Simulation summary

r2SCAN meta-GGA gives IrRu5V4 [C2/m] a formation energy of -0.32 eV/atom. r2SCAN+rVV10 gives K2P2S7Sm [C2] a formation energy of -1.21 eV/atom. r2SCAN+rVV10 predicts that ordered K1.5Li0.5US3 [C2/m] has a formation energy of -1.73 eV/atom. r2SCAN+rVV10 predicts that BaMnSe3 [P63/mmc] has a formation energy of -1.35 eV/atom. r2SCAN meta-GGA gives AlPt4Sc2Si [Amm2] a formation energy of -1.22 eV/atom. r2SCAN+U+rVV10 predicts that Cl6CuMn [C2/m] has a formation energy of -0.84 eV/atom. r2SCAN meta-GGA gives Cu3Pd12Ti [P4/mmm] a formation energy of -0.22 eV/atom. r2SCAN meta-GGA gives In3Ni5Sn2 [Cmcm] a formation energy of -0.20 eV/atom. r2SCAN meta-GGA gives Ba3MoO6 [R-3] a formation energy of -2.75 eV/atom. r2SCAN meta-GGA predicts that CsK2NbO4 [I-42m] has a formation energy of -2.38 eV/atom. r2SCAN meta-GGA predicts that AlNbTi [P63/mmc] has a formation energy of -0.38 eV/atom. r2SCAN meta-GGA gives Cs3IrLiO4 [C2/c] a formation energy of -1.48 eV/atom.